Calculated properties

Task: estimate the r2SCAN+rVV10 result for NbHg7Tl16Te16 [P1, triclinic].
Answer: ΔE_f -0.25 eV/atom

Q: What does r2SCAN give for ordered Ba2.5Sr0.5Ir2O9 [C2, monoclinic]?
A: The volume is 14.3 Å^3/atom.